First-principles data

GGA-PBEsol run on ordered CdSe0.5Te0.5 [P3m1, No. 156] finished: Hill shear modulus = 13.99 GPa, VRH Young's modulus = 38.06 GPa, elastic stiffness constant C11 = 65.12 GPa, elastic stiffness constant C12 = 37.89 GPa, elastic stiffness constant C13 = 32.01 GPa, elastic stiffness constant C33 = 75.39 GPa